Calculated properties

According to DFT-PBE, a sheet of NbWSe4 (C2/m) (2 layers) has a density of states within about 0.2 eV of the Fermi level of 0.544 states/eV per atom.

At the DFT-PBE level, the (001) face of orthorhombic platinum silicide (#62) (15.0 Å film) shows a density of states within about 0.2 eV of the Fermi level of 0.360 states/eV per atom.

At the DFT (LDA) level, the (111) face of L12 Fe3Ge (6.2 Å film) (remark: doubtful) shows a density of states within about 0.2 eV of the Fermi level of 0.662 states/eV per atom and a spin polarisation near the Fermi level of -61.35 %.

At the PBE+D3(BJ) level, hexagonal MoPI (#186) shows a density of states within about 0.2 eV of the Fermi level of 0.255 states/eV per atom, a shear modulus (Hill average) of 58.37 GPa, a Young's modulus (Hill average) of 138.1 GPa, an elastic constant C11 of 174.5 GPa, an elastic constant C12 of 37.33 GPa and an elastic constant C13 of 20.19 GPa.

According to DFT-PBEsol, fcc calcium has a density of states within about 0.2 eV of the Fermi level of 1.244 states/eV per atom.

According to DFT (LDA), a thin film exposing the (111) face of LuMg3 (about 10 Å thick, with Sc for the outermost Lu) has a density of states within about 0.2 eV of the Fermi level of 0.926 states/eV per atom.

At the rVV10 level, MoCo (P4/mmm) (remark: doubtful) shows a density of states within about 0.2 eV of the Fermi level of 0.625 states/eV per atom.

At the PBE+D3(BJ) level, a sheet of TiSnS3Se (Pm) (1 layer) shows a density of states within about 0.2 eV of the Fermi level of 0.193 states/eV per atom.

According to DFT (r2SCAN), orthorhombic ordered Sn0.5Ge0.5 (#53) has a density of states within about 0.2 eV of the Fermi level of 0.069 states/eV per atom.

According to DFT-PBEsol, a (111) film of MnPt3 (about 9 Å thick) has a density of states within about 0.2 eV of the Fermi level of 0.989 states/eV per atom, a spin polarisation near the Fermi level of 4.82 % and a largest spin moment on one atom of 3.916 μB.

According to vdW-DF-C09, orthorhombic Ni2CoSi6 (#71) has a density of states within about 0.2 eV of the Fermi level of 0.145 states/eV per atom.

At the DFT-PBE level, the (100) face of tetragonal NiCoMoSi6 (#107) (7.3 Å film) shows a density of states within about 0.2 eV of the Fermi level of 0.486 states/eV per atom.

According to DFT-PBEsol, tetragonal tungsten phosphide (#109) has a density of states within about 0.2 eV of the Fermi level of 0.528 states/eV per atom and a mean Fermi velocity of 4.803 10⁵ m/s.

According to optB88-vdW, Ta2NbC3 (P-3m1) has a density of states within about 0.2 eV of the Fermi level of 0.315 states/eV per atom.

At the DFT-PBEsol level, the (100) face of orthorhombic titanium monosilicide (#65) (7.3 Å film) shows a density of states within about 0.2 eV of the Fermi level of 0.734 states/eV per atom.

At the DFT-PBE level, the (11-20) face of WC-type molybdenum phosphide (9.7 Å film) shows a density of states within about 0.2 eV of the Fermi level of 0.910 states/eV per atom.